## Sc₅Pt₆Cd (Immm), vacancy: Pt1
r2SCAN, with the LDA for the positron results
remark: may be too large
share of the positron within 2 Å of the missing Pt1: 85 %